{"formula": "AlN (aluminium nitride)", "case": "Ca_Al-B_Al, charge 0, spin 1/2, about Cs symmetry, nucleus: Ca with 4 N at 2.19 to 2.26 Å, part of the defect, 3.0 Å from the atom with the most spin", "xc": "DD-PBE0 on HSE06 geometries", "quadrupole coupling eQVzz/h of ⁴³Ca [MHz]": -1.81, "net spin on the atom (in its Voronoi cell) [electrons]": 0.001}
{"formula": "wurtzite GaN", "sg": "P63mc", "case": "Ca on Ga's site next to Mn on Ga's site, charge 0, spin 3/2, about Cs symmetry, nucleus: Ca with 4 N at 2.21 to 2.29 Å, part of the defect, 3.17 Å from the atom with the most spin", "xc": "PBEsol on HSE06 geometries", "quadrupole coupling eQVzz/h of ⁴³Ca [MHz]": -1.57, "net spin on the atom (in its Voronoi cell) [electrons]": 0.005}
{"formula": "beta-gallia", "sg": "C2/m, monoclinic", "case": "Zn_Ga-Ca_Ga, charge -1, spin 1/2, on the Ga site with 4 O at a mean 1.84 Å and the Ga site with 6 O at a mean 2.00 Å, about C1 symmetry, nucleus: Ca with 6 O at 2.18 to 2.32 Å, part of the defect, 2.24 Å from the atom with the most spin", "xc": "r2SCAN on HSE06 geometries", "quadrupole coupling eQVzz/h of ⁴³Ca [MHz]": 2.91, "net spin on the atom (in its Voronoi cell) [electrons]": -0.004}
{"formula": "α-Al2O3", "sg": "R-3c", "case": "C on O's site next to Ca on Al's site, charge -1, spin 1, about C1 symmetry, nucleus: Ca with 5 O at 2.07 to 2.34 Å and 1 C at 2.34 Å, part of the defect, 2.34 Å from the atom with the most spin", "xc": "r2SCAN on HSE06 geometries", "quadrupole coupling eQVzz/h of ⁴³Ca [MHz]": -4.82, "net spin on the atom (in its Voronoi cell) [electrons]": 0.059}
{"formula": "cassiterite (tin(IV) oxide)", "case": "Ca_Sn center, charge 0, spin 1, about C2v symmetry, nucleus: Ca with 6 O at 2.17 to 2.38 Å, part of the defect, 2.38 Å from the atom with the most spin", "xc": "DFT-HSE06", "quadrupole coupling eQVzz/h of ⁴³Ca [MHz]": -4.26, "field-gradient asymmetry η": 0.31, "net spin on the atom (in its Voronoi cell) [electrons]": -0.007, "net s spin on the atom (in its PAW sphere) [electrons]": -0.002, "net p spin on the atom (in its PAW sphere) [electrons]": -0.001, "net d spin on the atom (in its PAW sphere) [electrons]": -0.005}
{"formula": "bixbyite yttrium(III) oxide", "case": "V_O-Ca_Y, charge 0, spin 1/2, on the Y site with 6 O at a mean 2.28 Å, about C1 symmetry, nucleus: Ca with 5 O at 2.27 to 2.36 Å, part of the defect, 4.22 Å from the atom with the most spin", "xc": "DFT-HSE06", "quadrupole coupling eQVzz/h of ⁴³Ca [MHz]": -4.71, "field-gradient asymmetry η": 0.40, "net spin on the atom (in its Voronoi cell) [electrons]": 0.140, "net s spin on the atom (in its PAW sphere) [electrons]": 0.009, "net p spin on the atom (in its PAW sphere) [electrons]": 0.004, "net d spin on the atom (in its PAW sphere) [electrons]": 0.013}
{"formula": "baddeleyite-type hafnium dioxide", "case": "Ca_Hf-C_O, charge 0, spin 1, on the O site with 3 Hf at a mean 2.08 Å, about C1 symmetry, nucleus: Ca with 6 O at 2.16 to 2.36 Å and 1 C at 2.42 Å, part of the defect, 2.42 Å from the atom with the most spin", "xc": "r2SCAN on HSE06 geometries", "quadrupole coupling eQVzz/h of ⁴³Ca [MHz]": -2.90, "net spin on the atom (in its Voronoi cell) [electrons]": 0.040}
{"formula": "monoclinic zirconium oxide", "case": "Ca_Zr center, charge -1, spin 1/2, about C1 symmetry, nucleus: Ca with 7 O at 2.21 to 2.42 Å, part of the defect, 2.28 Å from the atom with the most spin", "xc": "PBEsol on HSE06 geometries", "remark": "this charge is never the stable one", "quadrupole coupling eQVzz/h of ⁴³Ca [MHz]": -1.33, "net spin on the atom (in its Voronoi cell) [electrons]": -0.003}